Y₂PtAu [Amm2, No. 38] by HSE06 hybrid DFT → formation energy from the elements -1.16 eV/atom
NiCu₂Al [F-43m, No. 216] by r²SCAN+rVV10 → formation energy from the elements -0.27 eV/atom
ZrTiCu [Imma] by vdW-DF2 (remark: doubtful: it includes the strain energy of another functional's geometry) → formation energy from the elements 0.00 eV/atom
CaFe2Al3 [P4/mmm] by DFT (PBEsol) (remark: doubtful: it relaxed to a cell whose proportions differ from the given one's by over 8%) → formation energy from the elements -0.22 eV/atom
ordered AuGa₀.₅Al₀.₅O₂ [Pnnm, No. 58] by r2SCAN meta-GGA → formation energy from the elements -1.70 eV/atom
NaFeSe₂ [I-4m2, No. 119] by HSE06 hybrid DFT (remark: not the ground state; doubtful) → formation energy from the elements -0.60 eV/atom
ZrAu₂ [I4/mmm, No. 139] by DFT (PBEsol) → formation energy from the elements -0.64 eV/atom
ordered P₂Se₀.₇₅S₀.₂₅ [Cm, No. 8] by r²SCAN+D3(BJ) → formation energy from the elements -0.04 eV/atom
Zn2HgSeTe2 [Cm] by HSE06 hybrid DFT → formation energy from the elements -0.55 eV/atom
LaZrNi₂Ge₂ [P-3m1, No. 164] by optPBE-vdW → formation energy from the elements -0.77 eV/atom
Zn₃Hg₃Se₂S₄ [Cm, No. 8] by DFT (PBEsol) → formation energy from the elements -0.46 eV/atom
ScZrBi [I4/mmm, No. 139] by r²SCAN+SOC → formation energy from the elements -0.56 eV/atom
AgBSe₂ [I-42d, No. 122] by optB88-vdW (remark: doubtful: it includes the strain energy of another functional's geometry) → formation energy from the elements -0.05 eV/atom
HfRhSi₂ [Pmn2₁, No. 31] by r2SCAN meta-GGA → formation energy from the elements -0.75 eV/atom
Y₆AlSn [P4/mmm, No. 123] by DFT (PBEsol) → formation energy from the elements -0.34 eV/atom
CsLaTe₂ [R-3m, No. 166] by optB88-vdW → formation energy from the elements -1.59 eV/atom